When CVZr2 (P63/mmc, hexagonal) is calculated with DFT (PBEsol), the magnetic moment is 0.28 μB/atom.
When SrCaRu2O6 (Imm2) is calculated with DFT-LDA, the computed band gap is 0.00 eV.
We ran HSE06@PBE on CdS (P63mc) (at 1 GPa) and found that its computed smallest direct gap is 1.988 eV. In the lab, CdS (sphalerite, F-43m) at ambient pressure shows a band gap of 2.42 eV (298 K).
We ran PBE+U on CsFeGeO4 (P63, hexagonal) and found that its formation energy is -2.01 eV/atom.
When GaPb2Pd3 (R-3m, rhombohedral) is calculated with PET-MAD-S 1.6 (machine-learned potential), the lowest optical phonon at the zone centre (negative if imaginary) is -33.69 cm⁻¹.
When Fe2HfO6Sr (R32, rhombohedral) is calculated with DFT (PBEsol), the magnetic moment is 0.59 μB/atom.
When HfO9Sr3Ti2 (P4/mmm, tetragonal) (-2.4% axial strain in the [001] direction) is calculated with SevenNet-0 (machine-learned potential), the volume is 12.8 Å³/atom.
We ran DFT (PBE) on PtZn (P63/mmc, hexagonal) (in the unit cell of PtSn) and found that its mean Fermi velocity is 4.750 10⁵ m/s.
When Hf2ZrTiN4 (Cm) (-3% biaxial strain in the (001) plane) is calculated with PET-MAD-S 1.6 (machine-learned potential), the volume is 10.9 Å³/atom.
We ran SevenNet-0 (machine-learned potential) on KB2C6 (Amm2) (+0.5% uniaxial strain along [010]) and found that its volume is 14.1 Å³/atom.
When GaNi2O6Sb (R3, rhombohedral) is calculated with PBE+U, the largest spin moment on one atom is 1.770 μB.
We ran DFT (PBE) on Li7O6Ta (R3, rhombohedral) (under biaxial strain of +1.5% in the (0001) plane, other dimensions fixed) and found that its hole mass (harmonic mean over directions) is 1.202 m_e, its energy relative to the unstrained cell is 2.744 meV/atom and its mean in-plane stress, positive in tension is 2.982 GPa.
We ran GW (G0W0@PBEsol) on AlN3ScY (I4mm, tetragonal) and found that its computed band gap is 1.17 eV.
When Co4Fe3Ni2Si3 (P-3m1, trigonal) is calculated with DFT (PBE), the lattice constant a is 3.973 Å, the lattice constant c is 9.789 Å, the density is 7.506 g/cm³ and the mean distance to the nearest neighbour is 2.418 Å.
When rock-salt niobium monocarbide (Fm-3m, cubic) (ε_biax = -1.5% in the (111) plane) is calculated with MEAM (force field), the energy relative to the unstrained cell is 10.54 meV/atom and the mean in-plane stress, positive in tension is -9.626 GPa.
We ran HSE06 hybrid DFT on 2H-aluminum nitride (ε_biax = -0.8% in the (0001) plane) and found that its computed smallest direct gap is 5.926 eV. In experiments on unstrained AlN (wurtzite, P63mc), the band gap is 6.2 eV (300 K, direct).
When Al5Cu3Zn2 (Cm, monoclinic) (-1.2% axial strain in the [001] direction) is calculated with PBEsol+D3(BJ), the density of states within about 0.2 eV of the Fermi level is 0.249 states/eV per atom.
We ran DFT (PBEsol) on Cr2O2Se2Zn (Cm, monoclinic) (spin polarization neglected) and found that its volume is 13.9 Å³/atom.
When CdO2Pb (P4mm, tetragonal) is calculated with HSE06@PBE, the computed smallest direct gap is 2.989 eV.
We ran r2SCAN+rVV10 on ordered W0.5Mo0.5S2 (P-6m2, hexagonal) and found that its density is 6.239 g/cm³, its mean distance to the nearest neighbour is 2.406 Å, its lattice constant a is 3.174 Å, its lattice constant c is 12.45 Å and its mean distance from the S site to its 3 nearest neighbours is 2.406 Å.
When Al4AsPSb2 (Ama2, orthorhombic) is calculated with DFT (PBE) (remark: doubtful: it includes the strain energy of another functional's geometry), the formation energy is -0.32 eV/atom.
When HfN2V (Ama2, orthorhombic) is calculated with SevenNet-l3i5 (machine-learned potential), the volume is 10.4 Å³/atom.
When Fe3Ni5 (Pmm2, orthorhombic) is calculated with TPSS, the magnetic moment is 1.39 μB/atom.
We ran DFT (PBE) on Ag3Pt (Pm-3m, cubic) and found that its density of states within about 0.2 eV of the Fermi level is 0.321 states/eV per atom and its mean Fermi velocity is 8.844 10⁵ m/s.